Computed values

tetragonal polymorph of HfO2 (P42/nmc) with 6.25% of its cation sites taken by Ca and 12.5% by Nb, stress-free, one quasi-random Hf26Nb4Ca2O64 cell by hybrid DFT (HSE06) (remark: not checked against measurements; the tetragonal cell is distorted, and is tetragonal only on average) -> calculated band-gap energy (counting any defect levels) 4.87 eV
Pca2₁ HfO2 with Al on 6.25% and V on 6.25% of the cation sites, stress-free, one quasi-random Hf28Al2V2O64 cell, lowest unconstrained path found for polarization reversal in 32 formula units by HSE06 on r2SCAN+rVV10 geometries -> calculated band-gap energy (at the transition state) 3.69 eV
wurtzite AlN with 8.33% Mg and 8.33% Ti on the cation sublattice, (0001) film at +2% biaxial strain, one quasi-random Al40Mg4Ti4N48 cell, lowest unconstrained path found for polarization reversal in 48 formula units by HSE06 on r2SCAN+rVV10 geometries -> calculated band-gap energy (at the transition state) 2.87 eV
polar orthorhombic (Pca21) ZrO2 with Sc on 12.5% of the cation sites and compensating vacancies on 3.12% of the O sites, (001) film at +2% biaxial strain, one quasi-random Zr28Sc4O62 cell, uniform polarization reversal through the tetragonal structure by HSE06 on r2SCAN+rVV10 geometries (remark: the polar phase is strongly distorted; the tetragonal structure is distorted) -> calculated band-gap energy (at the transition state) 5.42 eV
AbA–BcB stacking of bilayer WSSe with its S-W-Se sheets in S-to-S contact, under a vertical pressure of 4 GPa, sites lettered from the bottom, anions in capitals by HSE06 on r2SCAN+rVV10 geometries (remark: not checked against measurements) -> calculated band-gap energy 1.28 eV
(11-20) 180° domain wall in R3c LiNbO3, the Y wall, at -3% biaxial strain across the polar axis by r2SCAN+rVV10 (remark: not checked against measurements) -> calculated band-gap energy (of a single domain, on the supercell's k-mesh) 4.00 eV, calculated band-gap energy (with the walls, on the supercell's k-mesh) 3.54 eV, VBM position relative to the single-domain VBM 0.08 eV, conduction band minimum relative to that of a single domain -0.38 eV
Ge/Ti-codoped ZrO2 in the antipolar Pbca phase, 6.25 cation% Ge and 6.25 cation% Ti, stress-free, one quasi-random Zr28Ge2Ti2O64 cell by HSE06 on r2SCAN+rVV10 geometries (remark: not checked against measurements) -> calculated band-gap energy (counting any defect levels) 4.48 eV
1 Zr_Mg + 2 Li_Mg in 16-formula-unit rock-salt MgO, lowest arrangement found, stress-free, space group Cm by DD-PBE0 on r2SCAN+rVV10 geometries (remark: not checked against measurements) -> calculated band-gap energy 7.69 eV
antipolar orthorhombic (Pbca) HfO2 with La on 6.25% of the cation sites and compensating vacancies on 1.56% of the O sites, clamped to the polar phase's (111) plane at -1% biaxial strain, in its own lowest orientation, one quasi-random Hf30La2O63 cell by HSE06 on r2SCAN+rVV10 geometries (remark: not checked against measurements) -> calculated band-gap energy (counting any defect levels) 5.10 eV
nonpolar orthorhombic Pbcn polymorph of HfO2 at cation fractions of 6.25% Sc and 6.25% V, stress-free, one quasi-random Hf28Sc2V2O64 cell by DFT (LDA) (remark: not checked against measurements) -> calculated band-gap energy (counting any defect levels) 2.25 eV
bilayer of GaSe-type Ga2SeTe (Se-Ga-Ga-Te from the bottom) on ZrSe2 in AbC BccB stacking, sites lettered from the bottom, anions in capitals, strained to a common lattice by DFT (LDA) (remark: not checked against measurements; rough, as the gap is nearly or fully closed) -> calculated band-gap energy 0.01 eV
polar orthorhombic (Pca21) Hf0.5Zr0.5O2 with Mg on 3.12% of the cation sites and W on 3.12% of the cation sites, stress-free, one quasi-random Hf15Zr15MgWO64 cell, lowest unconstrained path found for polarization reversal in 32 formula units by HSE06 on r2SCAN+rVV10 geometries -> calculated band-gap energy (at the transition state) 4.20 eV
lanthanum-doped HfO2 in the polar Pca2_1 phase, La on 12.5% of cation sites with compensating V_O on 3.12% of O sites, (111) film at 0% biaxial strain, one quasi-random Hf28La4O62 cell, uniform polarization reversal with oxygen crossing the cation planes, through Pbcm by HSE06 on r2SCAN+rVV10 geometries (remark: includes an atom's hop to another site) -> calculated band-gap energy (at the transition state) 4.64 eV
polar orthorhombic (Pca21) HfO2 with Sc on 12.5% of the cation sites and compensating vacancies on 3.12% of the O sites, clamped to the polar phase's (111) plane at 0% biaxial strain, in its own lowest orientation, one quasi-random Hf28Sc4O62 cell by HSE06 on r2SCAN+rVV10 geometries (remark: not checked against measurements) -> calculated band-gap energy (counting any defect levels) 5.41 eV
Pca2₁ Hf0.5Zr0.5O2, (011) film at 0% biaxial strain, one quasi-random Hf16Zr16O64 cell, uniform polarization reversal through the tetragonal structure by HSE06 on r2SCAN+rVV10 geometries -> calculated band-gap energy (at the transition state) 6.06 eV
ZrSSe/SnSe2 van der Waals bilayer in AbC BcA stacking, upper ZrSSe layer with S facing SnSe2, Se facing vacuum and Zr in between, sites lettered from the bottom, anions in capitals, strained to a common lattice by HSE06 on r2SCAN+rVV10 geometries (remark: not checked against measurements) -> calculated band-gap energy 1.30 eV